Within r²SCAN, Nd2Zn15Ge2 in R-3m is found to have a closest Ge–Ge contact distance of 2.51 angstrom, a closest Zn–Zn contact distance of 2.56 angstrom and a closest Nd–Ge contact distance of 2.99 angstrom.

Rb2VCl3F in Immm was studied in r²SCAN+U+rVV10, where its closest V–F contact distance equals 2.09 angstrom, its closest V–Cl contact distance equals 2.51 angstrom and its closest Rb–Cl contact distance equals 3.19 angstrom.

Pd4InGe in Pnma was studied in r²SCAN, where its closest Pd–Ge contact distance equals 2.47 angstrom and its closest Pd–In contact distance equals 2.65 angstrom.

Within r²SCAN+rVV10, ULiRb2S4 in No. 10 is found to have a closest U–S contact distance of 2.53 angstrom, a closest Li–S contact distance of 2.68 angstrom and a closest Rb–S contact distance of 3.24 angstrom.

VPuTlCl6 in No. 163 was studied in r²SCAN+U+rVV10, where its closest V–Cl contact distance equals 2.50 angstrom, its closest Pu–Cl contact distance equals 2.73 angstrom and its closest Tl–Cl contact distance equals 3.14 angstrom.

Within r²SCAN, Cd2P2O7·2H2O in No. 2 is found to have a closest H–O contact distance of 0.98 angstrom, a closest P–O contact distance of 1.51 angstrom and a closest Cd–O contact distance of 2.22 angstrom.

CaIrGaSn in C2/m was studied in r²SCAN, where its closest Ir–Ga contact distance equals 2.55 angstrom, its closest Ir–Sn contact distance equals 2.73 angstrom and its closest Ca–Ir contact distance equals 2.99 angstrom.

RhY2Ge3 in No. 25 was studied in r²SCAN, where its closest Rh–Ge contact distance equals 2.39 angstrom, its closest Ge–Ge contact distance equals 2.45 angstrom, its closest Y–Rh contact distance equals 3.00 angstrom and its closest Y–Ge contact distance equals 3.04 angstrom.

Within r²SCAN+U, UCe3O8 in No. 166 is found to have a closest U–O contact distance of 2.13 angstrom and a closest Ce–O contact distance of 2.33 angstrom.

Within r²SCAN, Ir3Ta in No. 194 is found to have a closest Ir–Ir contact distance of 2.73 angstrom and a closest Ta–Ir contact distance of 2.76 angstrom.

ZnGe(PO4)2 in C2/m was studied in r²SCAN, where its closest P–O contact distance equals 1.50 angstrom, its closest Ge–O contact distance equals 1.83 angstrom and its closest Zn–O contact distance equals 1.90 angstrom.

Within r²SCAN, V2MnAg2Se6 in No. 12 is found to have a closest V–Se contact distance of 2.45 angstrom, a closest Ag–Se contact distance of 2.49 angstrom and a closest Mn–Se contact distance of 2.49 angstrom.

Within r²SCAN, Re4Hf9B in No. 194 is found to have a closest Hf–B contact distance of 2.55 angstrom, a closest Re–Re contact distance of 2.67 angstrom and a closest Hf–Re contact distance of 2.83 angstrom.

Within r²SCAN+rVV10, IrAc2Br in No. 166 is found to have a closest Ac–Ir contact distance of 2.96 angstrom and a closest Ac–Br contact distance of 3.51 angstrom.

Within r²SCAN, Li3VO4·6H2O in No. 146 is found to have a closest O–H contact distance of 0.99 angstrom, a closest V–O contact distance of 1.71 angstrom and a closest Li–O contact distance of 1.98 angstrom.

ZnCa4Ba in No. 123 was studied in r²SCAN, where its closest Ca–Zn contact distance equals 3.22 angstrom, its closest Ca–Ca contact distance equals 3.47 angstrom and its closest Ba–Ba contact distance equals 3.84 angstrom.

C36H20N10O10Pb2 in No. 2 was studied in r²SCAN+rVV10, where its closest C–H contact distance equals 1.08 angstrom, its closest O–N contact distance equals 1.23 angstrom, its closest C–O contact distance equals 1.25 angstrom, its closest C–N contact distance equals 1.32 angstrom, its closest C–C contact distance equals 1.37 angstrom and its closest Pb–O contact distance equals 2.46 angstrom.

Zn11MnLa in No. 12 was studied in r²SCAN, where its closest Mn–Zn contact distance equals 2.56 angstrom, its closest Zn–Zn contact distance equals 2.56 angstrom and its closest La–Zn contact distance equals 3.20 angstrom.

Mg8PdIn2 in I4/mmm was studied in r²SCAN, where its closest Mg–Pd contact distance equals 2.71 angstrom, its closest Mg–Mg contact distance equals 2.89 angstrom and its closest Mg–In contact distance equals 3.06 angstrom.

Pu2AcNa3S6 in No. 12 was studied in r²SCAN, where its closest Pu–S contact distance equals 2.82 angstrom, its closest Na–S contact distance equals 2.89 angstrom and its closest Ac–S contact distance equals 2.96 angstrom.

NbRb2Br5Cl in No. 107 was studied in r²SCAN+rVV10, where its closest Nb–Cl contact distance equals 2.37 angstrom, its closest Nb–Br contact distance equals 2.53 angstrom and its closest Rb–Br contact distance equals 3.64 angstrom.

C8H8Cl2N4Pd in No. 2 was studied in r²SCAN+rVV10, where its closest C–H contact distance equals 1.08 angstrom, its closest N–N contact distance equals 1.32 angstrom, its closest Pd–N contact distance equals 2.01 angstrom and its closest Pd–Cl contact distance equals 2.31 angstrom.

Within r²SCAN, SrAl4 in I4/mmm is found to have a closest Al–Al contact distance of 2.62 angstrom and a closest Sr–Al contact distance of 3.41 angstrom.

Within r²SCAN+rVV10, KPdCl3 in C2/m is found to have a closest Pd–Cl contact distance of 2.29 angstrom and a closest K–Cl contact distance of 3.07 angstrom.

Within r²SCAN, BaCoRuP2 in I-4m2 is found to have a closest Co–P contact distance of 2.26 angstrom, a closest Ru–P contact distance of 2.26 angstrom and a closest Ba–P contact distance of 3.37 angstrom.

Within r²SCAN, Ni12ScB6 in No. 166 is found to have a closest Ni–B contact distance of 2.02 angstrom and a closest Sc–Ni contact distance of 2.98 angstrom.

Sc6AgGa2 in P42/mnm was studied in r²SCAN, where its closest Sc–Ag contact distance equals 2.83 angstrom and its closest Sc–Ga contact distance equals 2.90 angstrom.

Within r²SCAN, RuLa2Sr in No. 164 is found to have a closest La–Ru contact distance of 2.84 angstrom and a closest Sr–Sr contact distance of 4.23 angstrom.

BiMg2 in No. 129 was studied in r²SCAN+rVV10, where its closest Mg–Bi contact distance equals 3.00 angstrom.

SrSnO3 in C2/m was studied in r²SCAN, where its closest Sn–O contact distance equals 2.00 angstrom and its closest Sr–O contact distance equals 2.39 angstrom.

Mg3InTe4 in I-42m was studied in r²SCAN+rVV10, where its closest Mg–Te contact distance equals 2.77 angstrom and its closest In–Te contact distance equals 2.99 angstrom.

Within r²SCAN, Co2Ca2Si2C in No. 12 is found to have a closest Co–C contact distance of 1.75 angstrom, a closest Co–Si contact distance of 2.29 angstrom and a closest Ca–C contact distance of 2.60 angstrom.